First-principles data

Q: What does r2SCAN give for Ir$_{6}$Sc$_{5}$Y (Cmmm)?
A: The average Bader charge of Y is 1.66 e, the average Bader charge of Sc is 1.64 e and the average Bader charge of Ir is -1.64 e.

Task: estimate the r2SCAN result for Ni13Al2 (P-1).
Answer: average Bader charge of Ni -0.31 e and average Bader charge of Al 2.03 e

Q: What does r2SCAN+rVV10 give for Br$_{3}$Cs$_{6}$I$_{2}$ (C2/m)?
A: The average Bader charge of Cs is 0.77 e, the average Bader charge of I is -0.83 e and the average Bader charge of Br is -0.85 e.

Q: What does r2SCAN give for CrCuGa$_{2}$ (P4/mmm)?
A: The average Bader charge of Cr is 0.63 e, the average Bader charge of Cu is -0.31 e and the average Bader charge of Ga is -0.16 e.

Q: What does r2SCAN give for Mo$_{8}$NbTa$_{2}$ (C2/m)?
A: The average Bader charge of Ta is 0.47 e, the average Bader charge of Nb is 0.65 e and the average Bader charge of Mo is -0.20 e.

Task: estimate the r2SCAN result for EuZn (Pm$\bar{3}$m).
Answer: average Bader charge of Eu 1.09 e and average Bader charge of Zn -1.09 e

Task: estimate the r2SCAN+rVV10 result for Cs2BeCrS4 (Fddd).
Answer: average Bader charge of Cs 0.83 e, average Bader charge of Be 1.67 e, average Bader charge of Cr 1.36 e and average Bader charge of S -1.17 e

Task: estimate the r2SCAN result for Ag$_{2}$In$_{4}$Y$_{3}$ (C2/m).
Answer: average Bader charge of Y 1.57 e, average Bader charge of Ag -0.93 e and average Bader charge of In -0.71 e

Task: estimate the r2SCAN+rVV10 result for AuCsPS$_{2}$Se (C2/m).
Answer: average Bader charge of Cs 0.82 e, average Bader charge of Au 0.10 e, average Bader charge of P 0.85 e, average Bader charge of Se -0.51 e and average Bader charge of S -0.63 e

Q: What does r2SCAN+rVV10 give for Te$_{3}$V$_{2}$ (C2/m)?
A: The average Bader charge of V is 1.10 e and the average Bader charge of Te is -0.73 e.

Task: estimate the r2SCAN+rVV10 result for AuCsS$_{2}$ (P4/mbm).
Answer: average Bader charge of Cs 0.80 e, average Bader charge of Au 0.35 e and average Bader charge of S -0.58 e

Q: What does r2SCAN+U+rVV10 give for Cl$_{5}$I$_{2}$Mn$_{2}$Rb$_{3}$ (I4/mmm)?
A: The average Bader charge of Rb is 0.85 e, the average Bader charge of Mn is 1.42 e, the average Bader charge of I is -0.73 e and the average Bader charge of Cl is -0.79 e.

Task: estimate the r2SCAN+rVV10 result for BiPSb (P$\bar{1}$).
Answer: average Bader charge of Bi 0.28 e, average Bader charge of Sb 0.13 e and average Bader charge of P -0.41 e

Task: estimate the r2SCAN result for Ca2Zn15Al2 (R-3m).
Answer: average Bader charge of Ca 1.34 e, average Bader charge of Zn -0.23 e and average Bader charge of Al 0.39 e

Task: estimate the r2SCAN result for Au$_{3}$GeSr (P4/nmm).
Answer: average Bader charge of Sr 1.50 e, average Bader charge of Au -0.57 e and average Bader charge of Ge 0.21 e

Q: What does r2SCAN+rVV10 give for ordered MnSe$_{1.5}$S$_{0.5}$ (P$\bar{3}$m1)?
A: The average Bader charge of Mn is 1.20 e, the average Bader charge of Se is -0.55 e and the average Bader charge of S is -0.75 e.

Q: What does r2SCAN+rVV10 give for Br$_{5}$CdCuTl$_{2}$ (Cmc2$_{1}$)?
A: The average Bader charge of Tl is 0.69 e, the average Bader charge of Cu is 0.52 e, the average Bader charge of Cd is 1.08 e and the average Bader charge of Br is -0.59 e.

Task: estimate the r2SCAN result for Ni15ZnSi4 (P4/mmm).
Answer: average Bader charge of Ni -0.14 e, average Bader charge of Zn 0.32 e and average Bader charge of Si 0.46 e

Q: What does r2SCAN+rVV10 give for BaN (C2/m)?
A: The average Bader charge of Ba is 1.24 e and the average Bader charge of N is -1.24 e.

Task: estimate the r2SCAN result for AuScSi (P$\bar{6}$2m).
Answer: average Bader charge of Sc 1.59 e, average Bader charge of Au -1.15 e and average Bader charge of Si -0.44 e

Q: What does r2SCAN give for Fe$_{2}$PdRh$_{9}$ (P4/mmm)?
A: The average Bader charge of Fe is 0.79 e, the average Bader charge of Rh is -0.17 e and the average Bader charge of Pd is -0.07 e.

Q: What does r2SCAN give for ordered K$_{0.5}$Li$_{0.5}$NdMo$_{2}$O$_{8}$ (C2/c)?
A: The average Bader charge of K is 0.90 e, the average Bader charge of Li is 0.92 e, the average Bader charge of Nd is 2.32 e, the average Bader charge of Mo is 2.75 e and the average Bader charge of O is -1.09 e.

Q: What does r2SCAN give for AuNaP (C2/m)?
A: The average Bader charge of Na is 0.84 e, the average Bader charge of Au is -0.39 e and the average Bader charge of P is -0.46 e.

Q: What does r2SCAN+rVV10 give for CdORaSe (P6$_{3}$mc)?
A: The average Bader charge of Ra is 1.55 e, the average Bader charge of Cd is 0.86 e, the average Bader charge of O is -1.39 e and the average Bader charge of Se is -1.02 e.